Calculated properties

We ran r²SCAN+rVV10 on Hg5GaP2O (P-1) and found that its magnetic moment is 0.00 μ_B/atom.

When CrNbRuSe6 (C2/m) is calculated with r²SCAN+rVV10, the ρ_calc is 6.33 g/cm^3, the decomposition energy (negative if stable) is 73 meV/atom, the E_coh per atom is 4.40 eV per atom and the Fermi-level density of states is 0.12 per eV per atom.